DFT results

Calculations on an isolated pair of neutral Ne and V atoms (lowest electronic state found, spin-unrestricted) with scalar-relativistic ωB97M-V (remark: unlike r2SCAN's) yield a number of spin-up minus spin-down electrons with the atoms 2.2 Å apart of 3, a number of spin-up minus spin-down electrons with the atoms 2.4 Å apart of 3 and a number of spin-up minus spin-down electrons with the atoms 2.6 Å apart of 3.
Calculations on an O atom (bonded to 1 Ga and 3 Zn; to 1 Ga and 2 Zn without the defect; 3.07 Å from the defect) at an O vacancy (charge +2; the missing O was bonded to 2 Ga and 2 Zn; nearest metals Ga at 2.1 Å, Zn at 2.4 Å, Zn at 2.8 Å, Ga at 3.0 Å and Zn at 3.4 Å) in amorphous ternary oxide containing gallium and zinc in a mole ratio of 1 to 2 with HSE06 on r²SCAN geometries (remark: such values missed their lab check; a learned potential made the glass; includes a lasting rearrangement of the glass) yield a NQCC C_Q for ¹⁷O of 1.49 MHz.
Calculations on a free pair of neutral scandium and cobalt atoms (lowest electronic state found, head-on collision, by centre-of-mass energy) with scalar-relativistic PBE0 (remark: not checked against measurements) yield a distance of closest approach r$_{0}$ at E = 1 eV of 1.463 angstrom, a distance of closest approach r$_{0}$ at E = 3 eV of 1.392 angstrom, a distance of closest approach r$_{0}$ at E = 10 eV of 1.262 angstrom, a distance of closest approach r$_{0}$ at E = 30 eV of 1.100 angstrom, a distance of closest approach r$_{0}$ at E = 100 eV of 0.884 angstrom and a distance of closest approach r$_{0}$ at E = 300 eV of 0.691 angstrom.
With r²SCAN+rVV10, we obtain for a C atom (bonded to 2 H and 2 C) of intact adsorbed EtCOOH on adsorbate-free Ru (0001) facet (coverage 0.99 per nm²) a length of the C–H bond of 1.09 angstrom, a C-C bond length (min) of 1.49 angstrom, a longest C–C bond length of 1.52 angstrom and a z coordinate relative to the highest non-hydrogen atom of the slab without adsorbate of 4.5 angstrom.
Calculations on nitrogen-site chlorine (Cl$_{N}$) in wurtzite aluminum nitride in P6$_{3}$mc (charge +2, no free-carrier scattering, 1e20 defects/cm³, averaged over directions) with PBEsol (partly with r²SCAN force constants) + T-matrix and Boltzmann transport (remark: the same calculation in r2SCAN missed its lab check on dopants that give free carriers) yield a lattice thermal conductivity κ$_{L}$ at 300 K in the mass-only approximation for defect scattering of 246 W/m-K.
With r²SCAN molecular dynamics, we obtain for the recoil ejection of Cl from the surface of α-quartz SiO2(0001) with 9.7 geminal silanols per nm², then modified (OH replaced by Cl: 0.7 per nm²) (kick along the outward normal to the Cl atom, which has 1 Cl-Si bond to the surface and is outermost, 1.44 nm² cell at 0 K, one trajectory after a recoil of 6.31 eV) a restoring force on the chlorine atom at t = 8.8 fs of 2.77 eV/Å, a restoring force on the chlorine atom at t = 19.3 fs of 2.80 eV/Å, a restoring force on the chlorine atom at t = 31.3 fs of 2.28 eV/Å, a restoring force on the chlorine atom at t = 46.3 fs of 1.37 eV/Å, a restoring force on the chlorine atom at t = 64.3 fs of 0.81 eV/Å and a restoring force on the chlorine atom at t = 85.3 fs of 0.46 eV/Å.
Calculations on TiF$_{4}$ + AlH$_{3}$ → TiHF$_{3}$ + AlH$_{2}$F (gas-phase ligand exchange) with ωB97M-V//ωB97X-D3(BJ) (remark: not checked against measurements) yield an enthalpy of reaction at 298 K of 2.5 kJ mol⁻¹, a reaction Gibbs energy Δ$_{r}$G at 100 °C and 1 bar of -7.2 kJ mol⁻¹, a reaction Gibbs energy Δ$_{r}$G at 200 °C and 1 bar of -9.8 kJ mol⁻¹, a reaction Gibbs energy Δ$_{r}$G at 300 °C and 1 bar of -12.4 kJ mol⁻¹ and a reaction Gibbs energy Δ$_{r}$G at 400 °C and 1 bar of -14.9 kJ mol⁻¹.
Calculations on a surface In atom (bonded to 4 O, and to Cl of the adsorbate; 1.2 Å below the adsorbate-free surface's top heavy atom) beside intact adsorbed TiCl4 on clean amorphous InGaZnO$_{4}$ surface (coverage 0.86 per nm²) with PBEsol ΔSCF on r²SCAN+rVV10 geometries (remark: its lab check passed, but had no case like this; one small patch, and a learned potential made the glass) yield a ΔE$_{B}$(In 3d5/2) relative to the substrate line of 0.34 eV.
With harmonic transition-state theory on optB88-vdW//rev-vdW-DF2, we obtain for the reaction SiH2I2* → SiHI2* + H* on Co/Si-terminated CoSi(100) (remark: the same calculation in rev-vdW-DF2 missed its lab check on barriers; it probably has a faster way to split; an earlier saddle may be higher) a log₁₀(k_−1/s⁻¹), reverse step, per site with θ = 1 for each reacting adsorbate, T = 300 °C of 7.1 and a log₁₀ of the surface reaction probability per collision from the gas phase at 300 °C of 0.0.
Calculations on a polar o-phase (Pca21) Hf$_{0.5}$Zr$_{0.5}$O$_{2}$ (111) film with 5 layers of metal ions and vacuum on both sides (polar axis c, Hf and Zr in alternate planes, with 1 H2O taken up on each face and 1 × (H⁺ taken off on the positive face and H⁺ added on the negative face) per 45 Å² cell) with PBEsol on r²SCAN+rVV10 geometries (remark: not checked against measurements; sensitive to the arrangement of H) yield an electron potential energy in vacuum outside the positive polar surface minus that outside the negative one of 0.66 eV.
With PBEsol on r²SCAN geometries, we obtain for slip by 1/3[11-20] on (0001) in ZrB2 in P6/mmm (between atomic planes 1.78 Å apart) (remark: not checked against measurements) an unstable SFE with out-of-plane relaxation only of 3585 mJ/m².
Calculations on the formation of Mo(C2H5)I(CO)5 from Mo(CO)5 and CH3CH2I by gas-phase oxidative addition with transition-state theory with Eckart tunneling on ωB97M-V//ωB97X-D3(BJ) (remark: this method missed its lab check on rates; may be far slower at low pressure; backside and radical paths weren't searched) yield a log₁₀ reaction probability per collision (100 °C, high-pressure limit) of -15.2, a log₁₀ reaction probability per collision (200 °C, high-pressure limit) of -13.1, a log₁₀ reaction probability per collision (300 °C, high-pressure limit) of -11.8 and a log₁₀ reaction probability per collision (400 °C, high-pressure limit) of -10.8.
Calculations on gaseous Mo(NtBu)2Br2 with PBE0-D3(BJ) yield a Mo-N bond length (central atom to ligand) of 1.711 angstrom, a Mo-Br bond length (central atom to ligand) of 2.436 angstrom, an IAO charge on the central Mo of 1.20 e and a Q$_{Bader}$ of the central Mo of 2.09 e.
With rev-vdW-DF2, we obtain for the surface reaction CCHCHCHCCHO* + O* ⟶ CCCHCHCCHO* + OH* on the Mo(111) slab a length of the breaking C-H bond in the transition state of 1.48 angstrom, a H–O distance in the transition state, forming bond of 1.33 angstrom, an imaginary frequency of the transition state (magnitude, rigid slab) of 1549 cm^-1, a Bader charge on the adsorbate in the transition state (net) of -3.28 e and an E$_{ZPE}$(TS) − E$_{ZPE}$(IS) of -0.13 eV.
Calculations on a fluorine interstitial defect (F$_{i}$) in alpha-stannous oxide with DD-RSH-CAM (remark: an unsure finite-size correction; a lower state may be missing; the host's gap may be too wide; this method missed its lab check) yield a (+/-) defect level above the top of the valence band of 0.36 eV and a (+/-) defect level below the bottom of the conduction band of 0.14 eV.
With r²SCAN+rVV10 with HSE06 band edges, we obtain for germanium-site antimony (Sb$_{Ge}$) in α-germanium monotelluride (remark: a further charge may be stable; this method missed its lab check) a highest thermodynamically stable charge state of 1 e and a lowest stable charge state of 0.00 e.
Calculations on an O atom (neighbours Zn at 1.93 Å (which has 4 O), Zn at 2.03 Å (4 O), In at 2.17 Å (5 O), In at 2.29 Å (4 O); 2.9 Å from the defect) at an O vacancy (charge +1; the missing O was bonded to 1 In and 2 Zn; nearest metals In at 2.0 Å, Zn at 2.5 Å, Zn at 2.9 Å, Zn at 2.9 Å and Zn at 3.0 Å) in amorphous In-Ga-Zn oxide (In:Ga:Zn = 1:3:6) with LAK on r²SCAN geometries (remark: not checked against measurements; a learned potential made the glass; it may ionize in a larger cell; this form is never the stable one in HSE06) yield a ¹⁷O a$_{iso}$ of -78.9 MHz, an oxygen-17 principal hyperfine parameter A of smallest magnitude of -72.2 MHz, a principal value of A(¹⁷O) with the second-largest magnitude of -72.8 MHz and a principal ¹⁷O HFCC (largest in magnitude) of -91.7 MHz.
Calculations on Al(CH3CH(CH2)CH3)3Cl adsorbed on Al-terminated Al3Ta(110) with rev-vdW-DF2 yield a q$_{Bader}$(ads) of -0.98 e, a change in work function due to adsorption of one adsorbate per 1.86 nm² of 0.29 eV and a maximum harmonic vibrational wavenumber of the adsorbate of 3002 cm^-1.
With r²SCAN+rVV10, we obtain for cation-deficient wurtzite AlN with 6.25% of cation sites vacant to compensate Si on 18.8% of cation sites (stress-free, one quasi-random Al36Si9N48 cell, lowest unconstrained path found for polarization reversal in 48 formula units) (remark: not checked against measurements) a ferroelectric switching barrier of 77.2 meV per formula unit.
Calculations on a P atom (bonded to 3 H, and to Hf of the surface) of intact adsorbed PH3 on hydroxyl-covered monoclinic HfO$_{2}$($\bar{1}$11) with OH densities of 2.3 nm⁻² (terminal) and 2.3 nm⁻² (bridging) (coverage 0.76 per nm²) with r²SCAN ΔSCF on r²SCAN+rVV10 geometries (remark: not checked against measurements) yield an E$_{B}$(P 2p3/2) − E$_{B}$(P 2p3/2 of P bonded to 3 H in gas-phase PH$_{3}$) of -0.66 eV, a P 2p3/2 XPS shift due to initial-state effects, relative to P with 3 bonded H neighbors in PH$_{3}$ vapor of 0.91 eV and a final-state component ΔE$_{final}$ of the P 2p3/2 shift from P bonded to 3 H in PH$_{3}$ gas of -1.57 eV.
Calculations on one He atom on free-standing monolayer h-BN with a four-atom hole (one N and its three neighbours) whose 6 rim atoms each carry one H (at the transition state for passing through) with r²SCAN+rVV10 yield a maximal single-atom displacement in the host sheet of 0.07 angstrom, a sheet deformation energy of 0.01 eV and a magnetic moment from the integrated net spin density of 0.00 μ_B.
Calculations on the gas-phase dissociative ionization e⁻ + GaMe(hfac) → GaMe + hfac⁺ (rearranged) + 2 e⁻ (hfac: hexafluoroacetylacetonato) with PBE0-D3(BJ)//ωB97X-D3(BJ) (remark: not checked against measurements) yield an E$_{th}$ (thermochemical, 0 K) of 13.44 eV.
Calculations on wurtzite Al0.75Sc0.25N with Ga on 8.33% of the cation sites ((0001) film at +1% biaxial strain, one quasi-random Al32Sc12Ga4N48 cell) with r²SCAN+rVV10 yield an effective number of nearest neighbors of Al of 4.0, a mean bond length of aluminum atoms of 1.909 angstrom, an effective number of nearest neighbors of Ga of 4.0, a mean bond length of gallium atoms of 1.963 angstrom, an effective number of nearest neighbors of Sc of 4.0 and a mean bond length of scandium atoms of 2.083 angstrom.
With DFT-HSE06, we obtain for a Si vacancy (V_Si) near the interface of a coherent Si$_{0.75}$Ge$_{0.25}$ film on Si(001) (4.8 Å into the Si0.75Ge0.25 from interface 1, at a site bonded to 4 Si) (remark: one site in one model; one charge is only metastable; the defect moves or rebonds away from this site; this method missed its lab check) a Franck–Condon (vertical) charge transition level, +2 → +1, above the Si$_{0.75}$Ge$_{0.25}$ valence band edge of -0.03 eV, a reorganisation energy released in charge state +1 after vertical charge transition from +2 of 0.15 eV and a configuration-coordinate difference ΔQ between the +2 and +1 charge states of 3.5 amu^½ Å.
With DFT-PBEsol, we obtain for perovskite SrTiO3 with 2 Y for Sr and 1 Sr vacancy in 4 formula units (lowest arrangement found, stress-free, space group Pm, pseudocubic axes a ≤ b ≤ c) (remark: not checked against measurements) a lattice constant a of 3.782 angstrom, a lattice parameter b of 3.823 angstrom, a length of lattice vector c of 3.842 angstrom, a volume per formula unit of 55.53 Å^3, a mean octahedron–anion–octahedron bond angle of 152.6 deg and a largest cell-angle deviation Δθ$_{max}$ from 90° of 1.4 deg.
With DFT (LDA), we obtain for Pca2₁ Hf$_{0.5}$Zr$_{0.5}$O$_{2}$ with 25% Ce on the cation sites (stress-free, one quasi-random Hf12Zr12Ce8O64 cell, single domain, axis 1 the long one and 3 along the polarization as counted from fluorite) (remark: not checked against measurements; the polar phase is strongly distorted) a stiffness matrix element C44 of 72 GPa, a stiffness matrix element C55 of 69 GPa and a stiffness matrix element C66 of 98 GPa.
With HSE06-D3(BJ)//r²SCAN+rVV10, we obtain for the ligand transfer F* + Si(CH3)4 → CH3* + SiF(CH3)3, which hands CH3 to a top Hf atom (originally bonded to 6 F) on amorphous HfF4 (1.39 nm² cell) (remark: not checked against measurements; one site of one small amorphous model) an energy of adsorption before the reaction step (negative if bound) of -0.54 eV, an overall reaction energy, separated reactants to separated products of 0.66 eV, a ΔE from separated reactants to adsorbed products, prior to desorption of -0.29 eV and a desorption energy (E$_{des}$) of the gas-phase product of 0.96 eV.
With HSE06 + transition-state theory with r²SCAN prefactors, we obtain for V_O in a-In-Ga-Zn-O (In:Ga:Zn = 1:2:1) (171-atom sample no. 2) (remark: a learned potential made the glass; not checked against measurements; corrected for the glass's own relaxation) a log10 D (cm²/s) at 100 °C, E$_{F}$ at the CBM, with trapping in charge state 0 of -18.8, a log10 D (cm²/s) at 200 °C, E$_{F}$ at the CBM, with trapping in charge state 0 of -15.3, a log10 D (cm²/s) at 300 °C, E$_{F}$ at the CBM, with trapping in charge state 0 of -13.2 and a log10 D (cm²/s) at 400 °C, E$_{F}$ at the CBM, with trapping in charge state 0 of -11.7.
With ωB97M-V/SMD//B3LYP-D4 with 12 explicit outer waters and a learned potential's vibrations, we obtain for the aqueous conversion of [In(C2H7NO)2(H2O)2]³⁺ (octahedral, singlet, ligand bound by 2 alcohol OH and 2 amine N, protonated at coordinated alcohol O ×2) to [In(C2H7NO)2(H2O)4]³⁺ (octahedral, singlet, ligand bound by 2 amine N, protonated at alcohol O ×2) (balanced by liquid water; ligand, in any protonation state: ethanolamine) (remark: not checked against measurements; unsure by about 10 kJ/mol) a standard Gibbs free energy change at 25 °C of 39.0 kJ mol⁻¹.
Calculations on the etch step (*Ge)(*GeH)(*Si)SiH + HCl(g) → (*Ge)(*GeH)(*Si)SiCl + H2(g) (HCl replacing H) on (100)-(2×1) Si$_{0.5}$Ge$_{0.5}$ with one H on each dimer atom (at a site where one Si atom starts bonded to H at 1.49, Si at 2.36, Ge at 2.40, Ge at 2.45 Å, 1.22 nm² cell) with ωB97M-V//r²SCAN+rVV10 (remark: r2SCAN+rVV10 missed its lab check on barriers; one random arrangement of the alloy) yield an intrinsic activation energy (relative to the adsorbed reactant) of 1.37 eV, an E$_{TS}$ relative to the separated reactants of 1.18 eV, a reverse activation barrier relative to the adsorbed products of 2.05 eV and an overall energy barrier, desorption included (largest energy rise from any state to any later state) of 1.37 eV.
Calculations on the reaction [CHO2]* + MoO2Cl2 → Cl* + [CHO2]MoO2Cl at a full inhibitor layer of HCOOH (bound by HCOOH + NH2* → CHO2* + NH3; 4.3 per nm²) on a-Si$_{3}$N$_{4}$ surface bearing 4.3 NH$_{2}$ groups and 4.3 NH groups per nm² (1.16 nm² cell) with r²SCAN+rVV10 (remark: not checked against measurements; its edge-sharing tetrahedra may be unusually reactive; one patch of a glass that a learned potential made; the slab has a lower form) yield an overall reaction energy, separated reactants to separated products of 0.43 eV.
Calculations on the surface reaction SiHI$_{2}$_ads → SiHI_ads + I_ads on tetragonal MoSi$_{2}$(110) terminated by both Mo and Si atoms with optB88-vdW//rev-vdW-DF2 (remark: the same calculation in rev-vdW-DF2 missed its lab check) yield an activation barrier relative to the adsorbed reactant of 0.19 eV.